ScRhSn (space group P63/mmc) by r2SCAN → Fermi-level density of states 0.42 per eV per atom
HfTi5N5 (space group C2/m) by r2SCAN → 44 component of the elastic stiffness tensor in Voigt notation 135 GPa, 55 component of the elastic stiffness tensor in Voigt notation 156 GPa, 66 component of the elastic stiffness tensor in Voigt notation 128 GPa, 15 component of the elastic stiffness tensor in Voigt notation -15.2 GPa, 25 component of the elastic stiffness tensor in Voigt notation 7.1 GPa, 35 component of the elastic stiffness tensor in Voigt notation 13.2 GPa
Nb2Ru2BiAs (space group Pm) by r2SCAN → occupation n_4d per Nb atom 4.1, DOS-weighted average of E − E_VBM over occupied Nb 4d states -2.24 eV, occupation n_4d per Ru atom 7.5, DOS-weighted average of E − E_VBM over occupied Ru 4d states -2.49 eV, occupation n_6s per Bi atom 1.5, DOS-weighted average of E − E_VBM over occupied Bi 6s states -11.72 eV
Rb2ZnI4 (rubidium tetraiodozincate) (space group P21/m) by r2SCAN+rVV10 → nearest-neighbour Zn–I distance 2.60 Å, nearest-neighbour Rb–I distance 3.60 Å
Sr2AgAu7 (space group P-4m2) by r2SCAN → spectral width of the hyperbolic regime 0.00 eV, average interband contribution to Im(ε) in the 800–2500 nm range 34
SrFe3Si2 (space group P63/mmc) by r2SCAN → colour parameter L* 74, CIELAB red-green coordinate a* 5, CIELAB yellow-blue coordinate b* 6, C* value in CIELAB color space 8
Ba3WN4 (space group Pbca) by HSE06 → calculated band gap E_g 2.93 eV
Yb2O2Te (space group P-3m1) by r2SCAN → net magnetic moment μ 0.29 μ_B/atom
YNi4P2 (space group R-3m) by r2SCAN → volume per atom 13.2 Å3/atom
K2CeTbTe4 (space group P2/m) by HSE06 (remark: 4f levels left out) → calculated minimum vertical gap between the valence and conduction bands 2.04 eV
C2H5N5 (space group P21/c) by r2SCAN+rVV10 → E_f -0.02 eV/atom
Y2GaSbO7 (space group Imma) by r2SCAN+SOC → spin-splitting energy ΔE (VB) 0.00 meV, linear spin-splitting coefficient for holes 0.00 eV Å, magnitude of the conduction-band spin splitting 0.00 meV, coefficient α of the linear-in-k spin splitting in the conduction band 0.00 eV Å
Ba5Zn (space group C2/m) by r2SCAN (remark: metallic, and in good metals electrons carry most of the heat) → bulk-to-shear modulus ratio 1.45, longitudinal sound velocity v_L 2.27 km s⁻¹, transverse sound velocity 1.36 km s⁻¹, average sound speed v_avg 1.50 km s⁻¹, θ_Debye 118 K, κ_ph,min 0.19 W/(m K)
GdMo2SbO9 (space group C2/c) by HSE06 → calculated band gap E_g 4.23 eV
Cs2RbVF6 (space group R-3m) by r2SCAN+U → occupation n_5p per Cs atom 6.0, DOS-weighted average of E − E_VBM over occupied Cs 5p states -8.17 eV, occupation n_4p per Rb atom 6.0, DOS-weighted average of E − E_VBM over occupied Rb 4p states -10.29 eV, occupation n_3d per V atom 2.9, DOS-weighted average of E − E_VBM over occupied V 3d states -2.33 eV
YHf2Zn6 (space group P6/mmm) by r2SCAN → unscreened Drude plasma energy 4.34 eV, smallest principal Drude plasma energy ħω_p 3.83 eV, energy of the lowest-lying plasmon 14.54 eV, negative of the ratio of the real to the imaginary part of the permittivity at 633 nm 0.31, solar absorptance of an opaque sample 44 %, daylight transmission at 10 nm thickness 36 %